| Formula | Symmetry | Case | Theory | Remark | Result |
|---|---|---|---|---|---|
| BN | F-43m | Sr on B's site | DD-RSH-CAM | this charge state isn't settled | nearest-neighbor Sr-N distance (charge state 0) 1.96 Å; displacement of Sr from the lattice site in charge state 0 0.26 Å; nearest-neighbor Sr-N distance (charge state -1) 2.01 Å; displacement of Sr from the lattice site in charge state -1 0.03 Å |
| CoCp2 adsorbed on hydroxylated β-Ga2O3(010), with 5.8 terminal OH and 5.8 bridging OH per nm² | - | coverage 0.73 × 10¹⁴ cm⁻², molecular state | HSE06-D3//r2SCAN+rVV10 | not checked against measurements | electronic adsorption energy ΔE$_{ads}$, exothermic negative -0.88 eV |
| amorphous In-Ga-Zn oxide (In:Ga:Zn = 2:3:1) | - | O atom (neighbours Ga at 1.81 Å (which has 4 O), Ga at 1.85 Å (3 O), In at 2.24 Å (6 O); 3.26 Å from the defect) at an O vacancy (charge 0; the missing O was bonded to 1 In and 2 Ga; nearest metals Ga at 1.7 Å, Ga at 1.8 Å, In at 2.6 Å, In at 3.2 Å and Zn at 3.5 Å), 1 eV broadening, energy scale calibrated to ZnO's measured peak | r2SCAN with half a core hole | not checked against measurements; a learned potential made the glass | peak absorption cross section at the oxygen K edge (1st peak out of 3) 0.86 Mb; X-ray absorption cross-section σ at the 2nd of 3 O K-edge peaks 1.16 Mb; O K-edge NEXAFS cross section at the 3rd of 3 maxima 0.66 Mb |
| Ge(111), with one H on each top Ge atom | - | etch step (*Ge)GeH2(OH) + HF(g) → *GeH + GeH2F(OH)(g) (HF breaking the last Ge-Ge back bond), 1.25 nm² cell | rev-vdW-DF2//r2SCAN+rVV10 | not checked against measurements | pre-reaction adsorption energy (negative = favorable) -0.52 eV; net energy change from isolated reactants to isolated products -0.04 eV; energy change on forming the adsorbed products from the separated reactants -0.23 eV; desorption energy E$_{des}$ of the volatile product 0.20 eV |
| bare Cu(100) | - | Si atom (bonded to 4 H, and to 2 Cu of the surface) of intact adsorbed SiH4, coverage 0.99 per nm² | r2SCAN+rVV10 | at best metastable, as a reacted form is lower | length of the shortest silicon–hydrogen bond 1.49 Å; largest bonded Si–H distance 1.68 Å; Si–Cu(surf) bond length 2.35 Å; height above the topmost non-hydrogen atom of the adsorbate-free surface 2.1 Å |
| hexagonal La2O3 | P-3m1 | N on O's site, net spin 0 μB at charge +1 and 1 μB at charge 0, in a metastable form at charge 0 | DD-r2SCAN | one charge is never the lowest (negative U); the host also self-traps holes; such values missed their lab check | full width at half maximum of the emission band at 0 K for hole capture at charge 0 0.44 eV |
| uncovered (0001) face of ruthenium | - | band of the in-plane vibration of H bonded to three Ru (2 modes per cell) at the reacting site before the step Cl* + H* → HCl (earlier: HCl dissociates at a bond to H), lateral cell size 1.0 nm² | GGA-PBEsol | not checked against measurements | IR intensity per cell with the field normal to the surface 0.0 km/mol |
| amorphous oxide of Ga and Zn in the atomic ratio 1:5 | - | O atom (neighbours Ga at 1.80 Å (which has 3 O), Ga at 1.86 Å (4 O), Zn at 1.99 Å (4 O); 2.76 Å from the defect) at an O vacancy (charge +2; the missing O was bonded to 2 Ga and 1 Zn; nearest metals Ga at 2.1 Å, Zn at 2.6 Å, Zn at 3.0 Å, Ga at 3.3 Å and Zn at 3.4 Å) | LAK ΔSCF on r2SCAN geometries | not checked against measurements; a learned potential made the glass; without the cell's charged background, about 0.2 eV higher per unit of positive charge | ΔBE(O 1s) relative to the O mean in the defect-free film 0.90 eV |